At the hybrid DFT (HSE06) level, TiZrSn2O6 (P4mm, tetragonal) (at 8 GPa) (remark: doubtful: the step to a band edge, which was taken from another method's bands, may not hold here) shows a calculated bandgap energy of 2.74 eV. According to HSE06@PBE, HgCd2Te3 (C222_1, orthorhombic) has a calculated bandgap energy of 0.73 eV.